orthorhombic manganese(II) selenate (Cmcm, No. 63), calculated at 600 K by r2SCAN+U => phonon frequency at 50% of cumulative κ_lat (grain size 100 nm) 74 1/cm, phonon frequency at 90% of cumulative κ_lat (grain size 100 nm) 208 1/cm
tetragonal Sr2FeCrAsO3 (P4/nmm, No. 129), calculated at 600 K by r²SCAN => phonon frequency at 50% of cumulative κ_lat (grain size 100 nm) 75 1/cm, phonon frequency at 90% of cumulative κ_lat (grain size 100 nm) 282 1/cm
SrCeO3 (Pnma), at 300 K by r²SCAN => phonon frequency at 50% of cumulative κ_lat (grain size 100 nm) 57 1/cm, phonon frequency at 90% of cumulative κ_lat (grain size 100 nm) 252 1/cm
triclinic Ca2Mo3O8 (P-1, No. 2), calculated at 300 K by r2SCAN+U => phonon frequency at 50% of cumulative κ_lat (grain size 100 nm) 88 1/cm, phonon frequency at 90% of cumulative κ_lat (grain size 100 nm) 224 1/cm
GeSeS (Pmm2), at 600 K by r2SCAN+rVV10 => phonon frequency at 50% of cumulative κ_lat (grain size 100 nm) 72 1/cm, phonon frequency at 90% of cumulative κ_lat (grain size 100 nm) 141 1/cm
orthorhombic cadmium(II) chromate (Cmcm, No. 63), calculated at 300 K by r²SCAN => phonon frequency at 50% of cumulative κ_lat (grain size 100 nm) 57 1/cm, phonon frequency at 90% of cumulative κ_lat (grain size 100 nm) 184 1/cm
rhombohedral nickel(II) stannate (R3c, No. 161), calculated at 300 K by r2SCAN+U => phonon frequency at 50% of cumulative κ_lat (grain size 100 nm) 104 1/cm, phonon frequency at 90% of cumulative κ_lat (grain size 100 nm) 241 1/cm
orthorhombic In3PS3 (Pmn21, No. 31), calculated at 600 K by r2SCAN+rVV10 => phonon frequency at 50% of cumulative κ_lat (grain size 100 nm) 46 1/cm, phonon frequency at 90% of cumulative κ_lat (grain size 100 nm) 105 1/cm
normal spinel magnesium gallium oxide, calculated at 300 K by r²SCAN => phonon frequency at 50% of cumulative κ_lat (grain size 100 nm) 105 1/cm, phonon frequency at 90% of cumulative κ_lat (grain size 100 nm) 287 1/cm
CaSc2S4 (Pnma), at 600 K by r²SCAN => phonon frequency at 50% of cumulative κ_lat (grain size 100 nm) 82 1/cm, phonon frequency at 90% of cumulative κ_lat (grain size 100 nm) 237 1/cm
tetragonal NiAlCrO4 (P4122, No. 91), calculated at 300 K by r2SCAN+U => phonon frequency at 50% of cumulative κ_lat (grain size 100 nm) 123 1/cm, phonon frequency at 90% of cumulative κ_lat (grain size 100 nm) 278 1/cm
rhombohedral CdAl4P4Se (R3m, No. 160), calculated at 300 K by r²SCAN => phonon frequency at 50% of cumulative κ_lat (grain size 100 nm) 138 1/cm, phonon frequency at 90% of cumulative κ_lat (grain size 100 nm) 283 1/cm
cubic spinel cadmium indium oxide, calculated at 300 K by r²SCAN => phonon frequency at 50% of cumulative κ_lat (grain size 100 nm) 71 1/cm, phonon frequency at 90% of cumulative κ_lat (grain size 100 nm) 189 1/cm
monoclinic Ca2ZnMoO6 (P21/c, No. 14), calculated at 300 K by r²SCAN => phonon frequency at 50% of cumulative κ_lat (grain size 100 nm) 86 1/cm, phonon frequency at 90% of cumulative κ_lat (grain size 100 nm) 253 1/cm
rhombohedral nickel(II) hexafluorosilicate (R-3, No. 148), calculated at 300 K by r2SCAN+U => phonon frequency at 50% of cumulative κ_lat (grain size 100 nm) 85 1/cm, phonon frequency at 90% of cumulative κ_lat (grain size 100 nm) 182 1/cm
rhombohedral TiNb3O6 (R-3, No. 148), calculated at 600 K by r2SCAN+U => phonon frequency at 50% of cumulative κ_lat (grain size 100 nm) 78 1/cm, phonon frequency at 90% of cumulative κ_lat (grain size 100 nm) 196 1/cm
tetragonal AgIn3P2Te2 (P-4m2, No. 115), calculated at 300 K by r2SCAN+rVV10 => phonon frequency at 50% of cumulative κ_lat (grain size 100 nm) 55 1/cm, phonon frequency at 90% of cumulative κ_lat (grain size 100 nm) 102 1/cm
monoclinic ordered ZnTe0.5S0.5 (Cm, No. 8), calculated at 300 K by r²SCAN => phonon frequency at 50% of cumulative κ_lat (grain size 100 nm) 51 1/cm, phonon frequency at 90% of cumulative κ_lat (grain size 100 nm) 109 1/cm
orthorhombic Ba2SrBi2 (Cmc21, No. 36), calculated at 300 K by r2SCAN+rVV10 => phonon frequency at 50% of cumulative κ_lat (grain size 100 nm) 23 1/cm, phonon frequency at 90% of cumulative κ_lat (grain size 100 nm) 64 1/cm
orthorhombic Sr2MgBi2 (Cmc21, No. 36), calculated at 600 K by r2SCAN+rVV10 => phonon frequency at 50% of cumulative κ_lat (grain size 100 nm) 33 1/cm, phonon frequency at 90% of cumulative κ_lat (grain size 100 nm) 74 1/cm
orthorhombic SrAl2SiO3N2 (P212121, No. 19), calculated at 300 K by r²SCAN => phonon frequency at 50% of cumulative κ_lat (grain size 100 nm) 120 1/cm, phonon frequency at 90% of cumulative κ_lat (grain size 100 nm) 519 1/cm
rhombohedral sodium yttrium sulfide (R-3m, No. 166), calculated at 300 K by r²SCAN => phonon frequency at 50% of cumulative κ_lat (grain size 100 nm) 93 1/cm, phonon frequency at 90% of cumulative κ_lat (grain size 100 nm) 185 1/cm
monoclinic Sr3Y2UP6 (C2/m, No. 12), calculated at 300 K by r2SCAN+rVV10 => phonon frequency at 50% of cumulative κ_lat (grain size 100 nm) 71 1/cm, phonon frequency at 90% of cumulative κ_lat (grain size 100 nm) 137 1/cm
Ca2TeF2 (I4/mmm), at 300 K by r²SCAN => phonon frequency at 50% of cumulative κ_lat (grain size 100 nm) 91 1/cm, phonon frequency at 90% of cumulative κ_lat (grain size 100 nm) 278 1/cm